{"compound": "NbVP", "space_group": "P-62m", "method": "r²SCAN", "closest V–P contact distance [Å]": 2.35, "closest Nb–P contact distance [Å]": 2.60}
{"compound": "Sr2InSnN", "space_group": "#11", "method": "r²SCAN+rVV10", "closest In–N contact distance [Å]": 2.10, "closest Sr–N contact distance [Å]": 2.45, "closest In–Sn contact distance [Å]": 2.74}
{"compound": "SmCo12B6", "space_group": "#166", "method": "r²SCAN", "closest Co–B contact distance [Å]": 2.02, "closest Sm–B contact distance [Å]": 3.02}
{"compound": "SrRuRhP2", "space_group": "#119", "method": "r²SCAN", "closest Rh–P contact distance [Å]": 2.32, "closest Ru–P contact distance [Å]": 2.32, "closest Sr–P contact distance [Å]": 3.30}
{"compound": "K2NaZnF6", "space_group": "Fm-3m", "method": "r²SCAN", "closest Zn–F contact distance [Å]": 1.93, "closest Na–F contact distance [Å]": 2.20, "closest K–F contact distance [Å]": 2.92}
{"compound": "Ca3Ga5Al6", "space_group": "#59", "method": "r²SCAN", "closest Ga–Al contact distance [Å]": 2.53, "shortest Al–Al distance [Å]": 2.66, "closest Ca–Ga contact distance [Å]": 3.10}
{"compound": "CoNbSe4", "space_group": "Pmn21", "method": "r²SCAN+rVV10", "closest Co–Se contact distance [Å]": 2.37, "closest Nb–Se contact distance [Å]": 2.44}
{"compound": "Pd5Al2", "space_group": "#72", "method": "r²SCAN", "closest Pd–Al contact distance [Å]": 2.46}
{"compound": "CaPbAc2O6", "space_group": "P21/c", "method": "r²SCAN", "closest Pb–O contact distance [Å]": 2.17, "closest Ca–O contact distance [Å]": 2.31, "closest Ac–O contact distance [Å]": 2.48}
{"compound": "La6Sb3AsS2", "space_group": "C2/m", "method": "r²SCAN+rVV10", "closest La–S contact distance [Å]": 3.04, "closest La–As contact distance [Å]": 3.06, "closest La–Sb contact distance [Å]": 3.19}
{"compound": "AuGaTe2", "space_group": "#122", "method": "r²SCAN+rVV10", "closest Ga–Te contact distance [Å]": 2.64, "closest Au–Te contact distance [Å]": 2.71}
{"compound": "Ba2LuAuO6", "space_group": "#225", "method": "r²SCAN", "closest Au–O contact distance [Å]": 2.00, "closest Lu–O contact distance [Å]": 2.16, "closest Ba–O contact distance [Å]": 2.94}
{"compound": "TaNbW", "space_group": "#42", "method": "r²SCAN", "closest Ta–W contact distance [Å]": 2.75, "closest Nb–W contact distance [Å]": 2.77}
{"compound": "Li3Dy2ErS6", "space_group": "#12", "method": "r²SCAN", "closest Er–S contact distance [Å]": 2.71, "closest Li–S contact distance [Å]": 2.71, "closest Dy–S contact distance [Å]": 2.73}
{"compound": "TcOI2", "space_group": "#71", "method": "r²SCAN+rVV10", "closest Tc–O contact distance [Å]": 1.86, "closest Tc–I contact distance [Å]": 2.74}
{"compound": "NaTl4Br5", "space_group": "#71", "method": "r²SCAN+rVV10", "closest Na–Br contact distance [Å]": 2.97, "closest Tl–Br contact distance [Å]": 3.24}